amorphous SiO₂ surface bearing 1.4 free OH groups per square nanometer, etch step (*O)2Si(OH)2 + H2O(g) → (*O)Si(OH)3 + *OH (H2O breaking the Si-O back bond, with a neighbouring group of the surface as the proton's relay; once the site has reacted with 1 H2O), at the Si that starts bonded to O at 1.61, O at 1.63, O at 1.63 and O at 1.64 Å, whose 1.63 Å bond breaks, 1.45 nm² cell by HSE06-D3(BJ)//r2SCAN+rVV10 (remark: r2SCAN+rVV10 missed its lab check on barriers; a higher saddle may lie on the way; one patch of a glass that a learned potential made; one site of one small amorphous model; other bonds change too; the saddle covers only a later part of the step; the surface is metastable, as it has a lower form) -> energy barrier from the adsorbed reactants to the transition state 2.18 eV, relative TS energy (separated reactants = 0) 1.52 eV
otherwise H-saturated Ge(001)(2×1), reaction InCl3(g) → InCl2* + Cl* (dissociative adsorption) at the two atoms of one dimer (bare Ge and bare Ge), 2.56 nm² cell by HSE06-D3(BJ)//r2SCAN+rVV10 with a ωB97M-V cluster correction (remark: r2SCAN+rVV10 missed its lab check on barriers; a higher saddle may lie on the way; no saddle was found) -> barrier height with respect to the start of the path 0.11 eV
slab of Si(110) whose top-layer atoms are each capped with one H, etch step (*Si)SiF3 → *SiF + SiF2(g) (SiF2 leaving; once the site has reacted with 2 HF), 1.25 nm² cell by rev-vdW-DF2//r2SCAN+rVV10 (remark: r2SCAN+rVV10 missed its lab check on barriers; a lower path may exist) -> Ea 1.52 eV